When the dissociation of adsorbed HCHO into adsorbed CH2 and O on Ru(0001) with 1.3 preadsorbed ethylbenzene molecules per nm² (1.59 nm² cell, PhEt: ethylbenzene) is calculated with harmonic transition-state theory on optB88-vdW//rev-vdW-DF2 (remark: the same calculation in rev-vdW-DF2 missed its lab check on clean surfaces' barriers; any barrier to entering the layer is left out), the log10 of the probability of reaction per impinging gas molecule at 300 °C, provided the layer does not block it is -0.1. When the surface reaction SiH(CH3)3_ads → Si(CH3)3_ads + H_ads on Mo(110) with 5.3 × 10¹⁴ cm⁻² of preadsorbed Br (1.12 nm² cell) is calculated with harmonic transition-state theory on rev-vdW-DF2 (remark: this method missed its lab check on clean surfaces' barriers; the layer rearranges into a higher form than its reference, and a lower one may exist; any barrier to entering the layer is left out; may be too fast, as any rise to the separated fragments isn't counted), the log10 of the probability of reaction per impinging gas molecule at 300 °C, provided the layer does not block it is -2.4. We ran harmonic transition-state theory on r2SCAN+rVV10//rev-vdW-DF2 on the surface reaction IrF6_ads → IrF5_ads + F_ads on Ir(211) with 3.7 × 10¹⁴ cm⁻² of preadsorbed Si (1.09 nm² cell) (remark: the same calculation in rev-vdW-DF2 missed its lab check on clean surfaces' barriers; may be too fast, as any rise to the separated fragments isn't counted; further bonds break past the saddle) and found that its log10 of the reactive sticking coefficient at 300 °C is 0.0.